* orthorhombic Cd₃Se₂S (space group Cmc2₁): DFT (PBEsol) formation energy from the elements -0.58 eV per atom
* hexagonal HfMoN₂ (space group P6̄m2): PET-OMat-S (machine-learned potential) C44 118.8 GPa, Hill-averaged Poisson ratio 0.310
* monoclinic ordered Ta₁.₅Nb₀.₅C (space group P2/m): DFT (PBEsol) density of states within about 0.4 eV of the Fermi energy 0.332 states/eV per atom
* AlBNP (space group Cm): DFT (PBEsol) a-axis length 12.34 Å, b-axis lattice constant 3.070 Å, lattice parameter c 5.070 Å, volumetric mass density 2.907 g/cm³, average distance from each atom to its closest neighbor 1.788 Å, cell angle beta (conventional cell) 100.2 deg